With RPBE, we obtain for O grain boundary diffusion along the Σ9 (221)[11̄0] symmetric tilt boundary in fcc Au (remark: the same calculation in r2SCAN missed its lab check) a segregation energy from its most stable site in bulk Au (negative if bound) of -0.30 eV.